Calculated properties

Crystal; Space group; Case; Method; Remark; Result
4H-CSi; -; Sc–vacancy defect pair (Sc_{Si}–V_{Si}), on two quasi-cubic Si lattice sites, total spin moment 2 μB in the -1 charge state and 3 μB in the -2 charge state, a metastable rather than ground state in the -2 charge state; DD-r2SCAN; "the same atoms are lower as another defect; the spin is unsure; a lower electronic state was found; the pair isn't bound at some charges; such values missed their lab check"; "vertical optical ionization energy, electron to the conduction band, initial charge state -2 1.84 eV; vertical optical emission energy, defect to valence band, charge -2 before capture 1.67 eV"
monoclinic HfO2; P21/c; Ba on Hf's site next to a vacancy of O, on the O site with 3 Hf neighbours at a mean 2.08 Å, net spin 1 μB at charge +1 and 0 μB at charge 0; DD-r2SCAN; "one charge is never the lowest (negative U); the host also self-traps holes; such values missed their lab check"; vertical photoionization energy for hole emission from charge state +1 2.58 eV
rutile O2Ti; -; substitutional Tc on the Ti site (Tc_{Ti}), overall spin moment 0 μB when the defect charge is +3, 1 μB when it is +2; r²SCAN; "depends on the cell's size; the host also self-traps holes; such energies were too low in their lab check"; vertical photoionization energy for hole emission from charge state +3 1.44 eV
ordered Hf0.5Zr0.5O2; Pc; substitutional S on the O site (S_{O}), O position, neighbour shell 2 Hf + 2 Zr averaging 2.19 Å, spin moment 1 μB at q = +5, 0 μB at q = +4, metastable at q = +5; r²SCAN; "it has rearranged away from the named sites; one charge is never the lowest (negative U); an unsure charge correction; one charge would lose its carrier to a band; a lower structure may be missing; the host also self-traps holes; such energies were too low in their lab check"; vertical photoionization energy for hole emission from charge state +5 0.36 eV
c-Si; -; Bi–Si defect pair (Bi_{Si}–Si_{i}), net spin moment: 0 μB for charge +1, 1 μB for charge 0, metastable defect configuration for charge 0; r²SCAN; such energies were too low in their lab check; "vertical optical ionization energy, electron to the conduction band, initial charge state 0 0.26 eV; vertical optical emission energy, defect to valence band, charge 0 before capture 0.51 eV"